Calculated properties

Calculations on Hg2CdTe2Se (space group No. 36) with r2SCAN+rVV10 yield a bulk modulus of 46 GPa. Calculations on K2ZnGeO4 (space group No. 29) with r2SCAN yield a bulk modulus of 62 GPa. Calculations on La6TaN8 (space group Fm-3m) with r2SCAN yield a bulk modulus of 127 GPa. With r2SCAN+U+rVV10, we obtain for α-VTeO4 a bulk modulus of 46 GPa. With r2SCAN, we obtain for Lu2Pd2Pb (space group No. 127) a bulk modulus of 97 GPa. Calculations on Sr2MgSi2 (space group No. 127) with r2SCAN yield a bulk modulus of 43 GPa. With r2SCAN+rVV10, we obtain for Sn3O2F2 (space group No. 60) a bulk modulus of 27 GPa. With r2SCAN+rVV10, we obtain for BaScSi3 (space group No. 191) a bulk modulus of 59 GPa.